r2SCAN+rVV10 predicts that C14H10Cl4 (P21) has an electron mass parallel to the c-axis of 2.6 mₑ, an electron effective mass along b of 6.0 mₑ and an effective electron mass along a* of 26 mₑ.
r2SCAN+U+rVV10 gives In2TiF8 (C2/m) an electron effective mass along the a axis of 0.60 mₑ, an electron effective mass perpendicular to the ab plane of 1.1 mₑ and an electron effective mass along b of 1.2 mₑ.
DFT-r2SCAN predicts that SrCaSi2P4 (I-4) has an in-plane (ab) electron effective mass of 0.72 mₑ and an electron mass parallel to the c-axis of 0.79 mₑ.
r2SCAN+rVV10 predicts that RbLiSeCl6 (P312) has an in-plane (ab) electron effective mass of 5.9 mₑ and an electron mass parallel to the c-axis of 2.9 mₑ.
DFT-r2SCAN predicts that CaB5O7F3 (Cmc21) has an electron effective mass along b of 0.57 mₑ, an electron mass parallel to the c-axis of 0.65 mₑ and an electron effective mass along the a axis of 0.72 mₑ.
DFT-r2SCAN gives AgPaVS4 (Imma) an electron effective mass along b of 3.1 mₑ, an electron effective mass along the a axis of 5.9 mₑ and an electron mass parallel to the c-axis of 15 mₑ.
DFT-r2SCAN gives orthorhombic LaYbO3 (Pnma) an electron mass parallel to the c-axis of 22 mₑ, an electron effective mass along the a axis of 24 mₑ and an electron effective mass along b of 30 mₑ.
r2SCAN+U gives BaLaFeO4 (Pnma) an electron effective mass along b of 5.1 mₑ and an electron effective mass along the a axis of 13 mₑ.
DFT-r2SCAN gives CsNaV2O6 (C2/c) an electron m* at 2° relative to the c axis of 1.7 mₑ, an electron effective mass along b of 10 mₑ and a mn* at 2° to the bc-plane normal of 42 mₑ.
r2SCAN+rVV10 predicts that LaCeGeCl2 (P3m1) has an in-plane (ab) electron effective mass of 0.39 mₑ and an electron mass parallel to the c-axis of 0.69 mₑ.
DFT-r2SCAN gives BaCu(TeO3)2 (C2/c) an electron effective mass along b of 37 mₑ.
r2SCAN+U predicts that Rb2UOCl5 (I4mm) has an in-plane (ab) electron effective mass of 7.8 mₑ.